First-principles data

Compound, Space group, Method, Remark, B/G ratio, Speed of sound (longitudinal) [km s⁻¹], v_t [km s⁻¹], v_m [km s⁻¹], Debye temperature [K], Theoretical minimum κ_L [W/(m·K)]
TiRh6Ge, P4/mmm, r2SCAN meta-GGA, "metallic, and in good metals electrons carry most of the heat", 2.30, 5.96, 3.13, 3.50, 433, 1.2